Calculations on orthorhombic antipolar ZrO2 (space group No. 61, Pbca) containing beryllium on 9.38% of its cation sites and charge-balancing oxygen vacancies on 4.69% of its O sites (fully relaxed, single Zr29Be3O61 SQS) with r2SCAN+rVV10 (remark: not checked against measurements) yield a shortest edge of the pseudocubic cell of 5.063 Å, a middle edge of the pseudocubic cell of 5.086 Å and a longest edge of the pseudocubic cell of 5.217 Å. With r2SCAN+rVV10, we obtain for antipolar orthorhombic (Pbca) Hf0.5Zr0.5O2 with Mg on 3.12% of the cation sites and compensating vacancies on 1.56% of the O sites (stress-free, one quasi-random Zr16Hf15MgO63 cell) (remark: not checked against measurements) a shortest edge of the pseudocubic cell of 5.011 Å, a middle edge of the pseudocubic cell of 5.078 Å and a longest edge of the pseudocubic cell of 5.232 Å. Calculations on Hf0.5Zr0.5O2 in the monoclinic P21/c phase with cation-site fractions of 12.5% La and 6.25% Ce and a compensating O-site vacancy fraction of 3.12% (fully relaxed, single Hf13Zr13La4Ce2O62 SQS) with r2SCAN (remark: not checked against measurements) yield a shortest edge of the pseudocubic cell of 5.237 Å, a middle edge of the pseudocubic cell of 5.280 Å and a longest edge of the pseudocubic cell of 5.376 Å. Calculations on tetragonal (P42/nmc) HfO2:V,N with V at a cation-site fraction of 3.12% and N at an anion-site fraction of 1.56% (fully relaxed, single Hf31VO63N SQS) with LDA (remark: not checked against measurements; the tetragonal cell is distorted, and is tetragonal only on average) yield a shortest edge of the pseudocubic cell of 5.005 Å, a middle edge of the pseudocubic cell of 5.028 Å and a longest edge of the pseudocubic cell of 5.131 Å. With HSE06, we obtain for monoclinic (P21/c) HfO2 with Ta on 12.5% of the cation sites and N on 6.25% of the anion sites (stress-free, one quasi-random Hf28Ta4O60N4 cell) (remark: not checked against measurements) a shortest edge of the pseudocubic cell of 5.107 Å, a middle edge of the pseudocubic cell of 5.151 Å and a longest edge of the pseudocubic cell of 5.294 Å. Calculations on Al-doped monoclinic HfO2 (P21/c) with Al on 6.25% of cation sites and charge-compensating vacancies on 1.56% of O sites (in-plane cell vectors of the polar phase's (001) plane scaled by -3% biaxial strain, own orientation of lowest energy, one special quasi-random Hf30Al2O63 cell) with PBEsol (remark: not checked against measurements) yield a shortest edge of the pseudocubic cell of 4.848 Å, a middle edge of the pseudocubic cell of 5.062 Å and a longest edge of the pseudocubic cell of 5.375 Å. Calculations on tetragonal (P42/nmc) HfO2 with La on 3.12% of the cation sites, Al on 3.12% of the cation sites and compensating vacancies on 1.56% of the O sites (stress-free, one quasi-random Hf30LaAlO63 cell) with HSE06 (remark: not checked against measurements; the tetragonal cell is distorted, and is tetragonal only on average) yield a shortest edge of the pseudocubic cell of 5.085 Å, a middle edge of the pseudocubic cell of 5.109 Å and a longest edge of the pseudocubic cell of 5.120 Å. Calculations on the tetragonal (P42/nmc) phase of ZrO2 doped with Al on 6.25% of cation sites, with 1.56% of the O sites vacant for charge compensation (in-plane cell vectors of the polar phase's (111) plane scaled by +1% biaxial strain, own orientation of lowest energy, one special quasi-random Zr30Al2O63 cell) with r2SCAN+rVV10 (remark: not checked against measurements) yield a shortest edge of the pseudocubic cell of 5.078 Å, a middle edge of the pseudocubic cell of 5.082 Å and a longest edge of the pseudocubic cell of 5.220 Å. With r2SCAN+rVV10, we obtain for Hf0.5Zr0.5O2 in the monoclinic P21/c phase with cation-site fractions of 12.5% Gd and 6.25% Si and a compensating O-site vacancy fraction of 3.12% (fully relaxed, single Hf13Zr13Gd4Si2O62 SQS) (remark: not checked against measurements) a shortest edge of the pseudocubic cell of 5.215 Å, a middle edge of the pseudocubic cell of 5.217 Å and a longest edge of the pseudocubic cell of 5.284 Å. With HSE06, we obtain for ZrO2 in the monoclinic P21/c phase with cation-site fractions of 3.12% Al and 3.12% Ga and a compensating O-site vacancy fraction of 1.56% (fully relaxed, single Zr30AlGaO63 SQS) (remark: not checked against measurements) a shortest edge of the pseudocubic cell of 5.144 Å, a middle edge of the pseudocubic cell of 5.161 Å and a longest edge of the pseudocubic cell of 5.327 Å. With r2SCAN, we obtain for polar orthorhombic (Pca21) Hf0.5Zr0.5O2 with Sc on 6.25% of the cation sites and compensating vacancies on 1.56% of the O sites (in-plane cell vectors of the polar phase's (001) plane scaled by +2% biaxial strain, own orientation of lowest energy, one special quasi-random Hf15Zr15Sc2O63 cell) (remark: not checked against measurements) a shortest edge of the pseudocubic cell of 4.997 Å, a middle edge of the pseudocubic cell of 5.152 Å and a longest edge of the pseudocubic cell of 5.362 Å. Calculations on monoclinic ZrO2, space group P21/c, with Sc on 3.12% and Ta on 3.12% of cation sites (fully relaxed, single Zr30ScTaO64 SQS) with r2SCAN (remark: not checked against measurements) yield a shortest edge of the pseudocubic cell of 5.146 Å, a middle edge of the pseudocubic cell of 5.217 Å and a longest edge of the pseudocubic cell of 5.324 Å. With PBEsol, we obtain for Hf0.5Zr0.5O2 in the monoclinic P21/c phase with cation-site fractions of 6.25% Gd and 6.25% Ga and a compensating O-site vacancy fraction of 3.12% (fully relaxed, single Hf14Zr14Gd2Ga2O62 SQS) (remark: not checked against measurements) a shortest edge of the pseudocubic cell of 5.136 Å, a middle edge of the pseudocubic cell of 5.178 Å and a longest edge of the pseudocubic cell of 5.300 Å. With r2SCAN, we obtain for tetragonal (P42/nmc) HfO2 with La on 6.25% of the cation sites and Nb on 6.25% of the cation sites (stress-free, one quasi-random Hf28La2Nb2O64 cell) (remark: not checked against measurements; the tetragonal cell is distorted, and is tetragonal only on average) a shortest edge of the pseudocubic cell of 5.101 Å, a middle edge of the pseudocubic cell of 5.120 Å and a longest edge of the pseudocubic cell of 5.227 Å. Calculations on Ba-doped monoclinic HfO2 (P21/c) with Ba on 3.12% of cation sites and charge-compensating vacancies on 1.56% of O sites (in-plane cell vectors of the polar phase's (111) plane scaled by +3% biaxial strain, own orientation of lowest energy, one special quasi-random Hf31BaO63 cell) with PBEsol (remark: not checked against measurements) yield a shortest edge of the pseudocubic cell of 4.968 Å, a middle edge of the pseudocubic cell of 5.147 Å and a longest edge of the pseudocubic cell of 5.331 Å. With LDA, we obtain for polar orthorhombic (Pca21) Hf0.5Zr0.5O2 with Ga on 6.25% of the cation sites and compensating vacancies on 1.56% of the O sites (clamped to the polar phase's (001) plane at -3% biaxial strain, in its own lowest orientation, one quasi-random Hf15Zr15Ga2O63 cell) (remark: not checked against measurements) a shortest edge of the pseudocubic cell of 4.836 Å, a middle edge of the pseudocubic cell of 5.030 Å and a longest edge of the pseudocubic cell of 5.248 Å. With r2SCAN, we obtain for monoclinic ZrO2, space group P21/c, with In on 3.12% and Nb on 3.12% of cation sites (fully relaxed, single Zr30InNbO64 SQS) (remark: not checked against measurements) a shortest edge of the pseudocubic cell of 5.149 Å, a middle edge of the pseudocubic cell of 5.221 Å and a longest edge of the pseudocubic cell of 5.329 Å. Calculations on antipolar orthorhombic (Pbca) HfO2 with Si on 3.12% of cation sites and uncompensated O vacancies on 1.56% of O sites (fully relaxed, single Hf31SiO63 SQS) with r2SCAN (remark: not checked against measurements) yield a shortest edge of the pseudocubic cell of 5.001 Å, a middle edge of the pseudocubic cell of 5.073 Å and a longest edge of the pseudocubic cell of 5.236 Å. With r2SCAN+rVV10, we obtain for the tetragonal (P42/nmc) phase of HfO2 doped with Dy on 18.8% of cation sites, with 4.69% of the O sites vacant for charge compensation (fully relaxed, single Hf26Dy6O61 SQS) (remark: not checked against measurements; the tetragonal cell is distorted, and is tetragonal only on average; nearer to cubic than to tetragonal) a shortest edge of the pseudocubic cell of 5.111 Å, a middle edge of the pseudocubic cell of 5.120 Å and a longest edge of the pseudocubic cell of 5.143 Å. With r2SCAN, we obtain for tetragonal (P42/nmc) HfO2 with La on 6.25% of the cation sites and compensating vacancies on 1.56% of the O sites (clamped to the polar phase's (111) plane at +1% biaxial strain, in its own lowest orientation, one quasi-random Hf30La2O63 cell) (remark: not checked against measurements; the tetragonal cell is distorted, and is tetragonal only on average) a shortest edge of the pseudocubic cell of 5.133 Å, a middle edge of the pseudocubic cell of 5.150 Å and a longest edge of the pseudocubic cell of 5.190 Å. Calculations on antipolar o-Hf0.5Zr0.5O2 (Pbca) with 12.5% of cation sites occupied by Ga and 12.5% by Nb (fully relaxed, single Hf12Zr12Ga4Nb4O64 SQS) with PBEsol (remark: not checked against measurements) yield a shortest edge of the pseudocubic cell of 4.956 Å, a middle edge of the pseudocubic cell of 5.021 Å and a longest edge of the pseudocubic cell of 5.185 Å. Calculations on P42/nmc Hf0.5Zr0.5O2 containing 3.12% uncompensated V_O per O site (in-plane cell vectors of the polar phase's (111) plane scaled by 0% biaxial strain, own orientation of lowest energy, one special quasi-random Hf16Zr16O62 cell) with r2SCAN (remark: not checked against measurements) yield a shortest edge of the pseudocubic cell of 5.068 Å, a middle edge of the pseudocubic cell of 5.070 Å and a longest edge of the pseudocubic cell of 5.207 Å. Calculations on monoclinic (P21/c) Hf0.75Zr0.25O2 with Ga on 6.25% of the cation sites and compensating vacancies on 1.56% of the O sites (stress-free, one quasi-random Hf23Zr7Ga2O63 cell) with PBEsol (remark: not checked against measurements) yield a shortest edge of the pseudocubic cell of 5.105 Å, a middle edge of the pseudocubic cell of 5.154 Å and a longest edge of the pseudocubic cell of 5.283 Å. With r2SCAN+rVV10, we obtain for non-polar orthorhombic (Pbcn) HfO2 with Al on 12.5% of the cation sites and compensating vacancies on 3.12% of the O sites, with the dopants filling adjacent cation planes in turn, normal to the polar phase's b axis (stress-free, Hf28Al4O62 cell) (remark: not checked against measurements) a shortest edge of the pseudocubic cell of 4.855 Å, a middle edge of the pseudocubic cell of 5.178 Å and a longest edge of the pseudocubic cell of 5.593 Å.